Calculated properties

formula  space group  system  theory  remark  result  observed
CdRhTe  F-43m  -  WC  -  mean atomic volume 21.1 Å³/atom  -
Y3SiN  Pm-3m  -  r2SCAN  -  mean atomic volume 20.7 Å³/atom  -
vacancy-ordered double perovskite Rb2SeBr6  -  [111] axis strained uniaxially by -2.4%  r2SCAN  -  mean atomic volume 32.9 Å³/atom  -
Cu2CdSiSe2Te2  C2  on the lattice of Cu2CdSiS2Te2  HSE12  -  calculated lowest direct band-gap energy E_dir 1.930 eV; median energy of optical transitions 5.456 eV  -
C4Te6  P21/c  -  r2SCAN+D3(BJ)  -  lowest zone-centre optic mode frequency (negative when imaginary) 29.33 cm^-1  -
Rb2I3BrF2  I4mm  -  PBEsol  -  formation energy from the elements -1.47 eV/atom  -
Li2HgGeS2Se2  Fmm2  -  CHGNet 0.3.0 (machine-learned potential)  -  mean atomic volume 24.2 Å³/atom  -
C4H6N2S2Sn  Pmmn  -  HSE06+D3  -  calculated energy band gap 5.06 eV  -
La2CF2  R-3m  -  SevenNet-l3i5+D3(BJ) (machine-learned potential)  -  formation energy from the elements -2.30 eV/atom  -
Cs2NaYbCl6  Fm-3m  -  HSE06  -  electron effective mass m* 0.38 m0  -
W2TiTa2C5  R3m  fixed Cr2TiTa2C5 cell  PBEsol  -  mean nearest-neighbour distance 2.130 Å; average distance from the W site to its 6 nearest neighbors 2.131 Å  -
Ba2Pt3CuSn4  P-4m2  -  PET-OMat-S (machine-learned potential)  -  lowest zone-centre optic mode frequency (negative when imaginary) -35.55 cm^-1  -
ZnAc2O4  I4/mmm  (001) plane strained biaxially by +0.5%  r2SCANh  -  calculated energy band gap 2.23 eV  -
FeCoPt5  R3m  [0001] axis strained uniaxially by +1%  EAM (force field)  -  strain energy 0.970 meV atom⁻¹; stress along the uniaxial loading direction (positive for tension) 2.238 GPa  -
Zn3V2O8  R-3m  (0001) plane strained biaxially by -2%  PBEsol  -  mean atomic volume 10.7 Å³/atom  -
Ni4In3Sn3  P3m1  -  PET-OMat-S (machine-learned potential)  -  elastic stiffness c44 48.17 GPa; Hill-averaged Poisson ratio 0.354; polycrystalline longitudinal elastic wave velocity vl 3.912 km s⁻¹; isotropic aggregate VS 1.860 km s⁻¹; Debye temperature from elastic constants 232.8 K  -
TlNa2Bi  Pmmn  -  SG4  without LO-TO splitting  highest phonon wavenumber at q = 0 (without LO–TO splitting) 174 cm^-1  -
SrCu2Se4  I41/a  (001) plane strained biaxially by +3.6%  r2SCAN  -  mean atomic volume 25.4 Å³/atom  -
Ta2WVS8  Imm2  1.5 GPa  rev-vdW-DF2  -  density of states N(E) averaged over approximately EF ± 0.4 eV 0.568 states/eV per atom  -
C6H16Al2Cl4N2  P-1  [010] axis strained uniaxially by -0.5%  r2SCAN  -  calculated energy band gap 6.11 eV  -
NaBaAgSnS4  I-4  -  WC  -  formation energy from the elements -1.00 eV/atom  -
BaSr3O8  Pmm2  +3.38% shear, axes [001] and [100]  PBEsol  -  R at 589 nm 8.654 %; refractive index n (λ = 589 nm) 1.834; absorption index k at 589 nm 0.000; refractive index n (λ = 193 nm) 2.178; absorption index k at 193 nm 0.330  -
CrSi  Pm-3m  -  OFR2  -  density of states N(E) averaged over approximately EF ± 0.2 eV 0.800 states/eV per atom; average electron speed at the Fermi level 3.333 10⁵ m/s; spin polarisation of the electronic states near the Fermi level -53.88 %; maximum atom-resolved spin moment 1.760 μ_B  -
LaNiO2  P4/mmm  -  LDA  -  density of states N(E) averaged over approximately EF ± 0.2 eV 0.311 states/eV per atom; average electron speed at the Fermi level 4.906 10⁵ m/s  -
Zr2AlO  P63/mmc  -  PBEsol  without LO-TO splitting  highest phonon wavenumber at q = 0 (without LO–TO splitting) 471 cm^-1  -
CsNa2Bi  Fm-3m  -  LDA  without LO-TO splitting  highest phonon wavenumber at q = 0 (without LO–TO splitting) 132 cm^-1  -
anti-K2NiF4-type Sr4Sb2O  -  -  MACE-MPA-0 (machine-learned potential)  -  elastic stiffness c44 22.06 GPa; Hill-averaged Poisson ratio 0.234; polycrystalline longitudinal elastic wave velocity vl 4.049 km s⁻¹; isotropic aggregate VS 2.386 km s⁻¹; Debye temperature from elastic constants 250.7 K  -
BaAl  P-1  -  r2SCAN  -  mass density 3.781 g/cm3; mean nearest-neighbour distance 3.064 Å; a 6.499 Å; unit-cell parameter b 6.830 Å; unit cell dimension c 7.216 Å; average distance from the Al site to its 2 nearest neighbors 2.645 Å  BaAl (phase not stated): density 3.924 g/cm³ (X-ray density)
CaPdGe  P21/c  -  r2SCAN  -  Debye temperature from elastic constants 263.6 K  -
InPt5Pd2  I4/mmm  -  r2SCAN  -  mass density 17.31 g/cm3; mean nearest-neighbour distance 2.771 Å; a 3.982 Å; unit cell dimension c 15.77 Å; average distance from the In site to its 12 nearest neighbors 2.815 Å  -
SrCr2O5  P21/m  -  HSEsol  -  magnetic moment per atom 0.00 μB per atom  -
Zr4S5Se2Te  P3m1  2 GPa  GFN1-xTB (tight binding)  doubtful: it relaxed to a cell whose proportions differ from the given one's by over 8%  calculated energy band gap 0.00 eV  -